## SiO₂ film on the Si(001) substrate in model 2, Si atom (bonded to 1 O at 1.65 Å and 3 Si at 2.31 to 2.38 Å; 1.7 Å from the defect's centre; 1.2 Å into the Si from the interface) at an O vacancy with added H (charge -1; 1.1 Å into the Si from the interface) in a stack
PBEsol ΔSCF on HSE06 geometries results
remark: atoms' shifts narrowly missed their lab check; one small model of the interface; the passivant doesn't stay bonded at the defect; the frozen core made Si's shifts 12% too large in test molecules
Si 2p binding energy minus its mean over interior atoms of the silicon without the defect: 0.43 eV
ΔE_init(Si 2p) relative to the mean binding energy inside the defect-free Si: 0.08 eV
final-state contribution to the Si 2p core-level shift relative to the mean line inside defect-free Si: 0.35 eV